crystal  space group  functional  result
CaSeO4  I41/amd  r²SCAN  NN Se–O separation 1.64 angstrom; NN Ca–O separation 2.39 angstrom
Pd3SnSb2  P21/m  r²SCAN  NN Pd–Sb separation 2.68 angstrom; NN Pd–Sn separation 2.72 angstrom
Cs3CuCd2Cl9  P-3m1  r2SCAN+rVV10  NN Cu–Cl separation 2.44 angstrom; NN Cd–Cl separation 2.61 angstrom; NN Cs–Cl separation 3.60 angstrom
LaAuGe  P63mc  r²SCAN  NN Au–Ge separation 2.61 angstrom; NN La–Ge separation 3.20 angstrom
CsPbPuI6  P312  r2SCAN+U  NN Pu–I separation 3.12 angstrom; NN Pb–I separation 3.24 angstrom; NN Cs–I separation 3.87 angstrom
TlCr2SnO8  C2/m  r2SCAN+U  NN Cr–O separation 1.60 angstrom; NN Sn–O separation 2.04 angstrom; NN Tl–O separation 2.86 angstrom
MgIn4GeSe8  R3m  r2SCAN+rVV10  NN Mg–Se separation 2.57 angstrom; NN In–Se separation 2.59 angstrom; NN Ge–Se separation 2.73 angstrom
Cs2IrO2F4  C2/m  r²SCAN  NN Ir–O separation 1.78 angstrom; NN Ir–F separation 1.96 angstrom; NN Cs–F separation 3.15 angstrom
TlEuOs2O8  C2/c  r²SCAN  NN Os–O separation 1.77 angstrom; NN Eu–O separation 2.35 angstrom; NN Tl–O separation 2.80 angstrom
SrSe2F10  C2/c  r2SCAN+rVV10  NN Se–F separation 1.77 angstrom; NN Sr–F separation 2.53 angstrom
Pd2Ag4Au3  C2/m  r²SCAN  NN Pd–Au separation 2.81 angstrom; NN Pd–Ag separation 2.83 angstrom; NN Ag–Au separation 2.85 angstrom
Sc6Pt2In  Immm  r²SCAN  NN Sc–Pt separation 2.61 angstrom; NN Sc–In separation 2.98 angstrom
Fr2LaInBr6  Fm-3m  r2SCAN+rVV10  NN La–Br separation 2.91 angstrom; NN In–Br separation 3.09 angstrom; NN Fr–Br separation 4.24 angstrom
La5IrIn  P4/mmm  r²SCAN  NN La–Ir separation 3.05 angstrom; shortest La–La bond length 3.33 angstrom; NN La–In separation 3.59 angstrom
SrAuZn2Al  Imm2  r²SCAN  shortest Zn–Zn bond length 2.56 angstrom; NN Au–Al separation 2.59 angstrom; NN Sr–Zn separation 3.34 angstrom
Ba3Zn8In3  Immm  r²SCAN  shortest Zn–Zn bond length 2.67 angstrom; NN Zn–In separation 2.81 angstrom; shortest In–In bond length 3.15 angstrom; NN Ba–Zn separation 3.35 angstrom
Rb2Th2Se5  Cmce  r2SCAN+rVV10  NN Th–Se separation 2.89 angstrom; NN Rb–Se separation 3.40 angstrom
Zr2NbZn  P4/mmm  r²SCAN  NN Zr–Zn separation 2.93 angstrom; NN Zr–Nb separation 2.94 angstrom
VCrPt2  Cmmm  r²SCAN  NN Cr–Pt separation 2.72 angstrom; NN V–Pt separation 2.72 angstrom
Zr3Ti2Pt3  P63/mcm  r²SCAN  shortest Ti–Ti bond length 2.59 angstrom; NN Ti–Pt separation 2.78 angstrom; NN Zr–Pt separation 2.79 angstrom
V4FeRu3  Pmmm  r²SCAN  NN V–Fe separation 2.52 angstrom; NN V–Ru separation 2.56 angstrom
CaAg4As2  R-3m  r²SCAN  NN Ag–As separation 2.67 angstrom; NN Ca–As separation 3.12 angstrom
GaSnGe2  I-42d  r²SCAN  NN Ga–Ge separation 2.47 angstrom; NN Sn–Ge separation 2.65 angstrom
CsCu2PtCl8  R-3  r2SCAN+rVV10  NN Cu–Cl separation 2.18 angstrom; NN Pt–Cl separation 2.35 angstrom; NN Cs–Cl separation 3.59 angstrom